DFT results

Calculations on δ-MoN (space group P63mc) ([0001] axis strained uniaxially by -3%) with r²SCAN (remark: doubtful) yield a strain energy of 17.38 meV/atom.
Calculations on HfZrO4 (space group P21/m) ([100] axis strained uniaxially by +0.5%) with GGA-PBEsol yield a largest Hf–ligand distance in the first coordination shell of 2.061 angstrom and an average lateral strain of -0.054 %.
Calculations on Au3In2Ag (space group C2/m) with r²SCAN yield a mass density of 13.04 g/cm³ and a β (conventional cell) of 123.1 degrees.
Calculations on Ru5Ir (space group P-6m2) ([1-100] axis strained uniaxially by +0.8%) with DFT-LDA (remark: doubtful: the k-mesh, or the interpolation on it, may be too coarse) yield a N(E) within ~0.2 eV of EF of 0.804 states/eV per atom.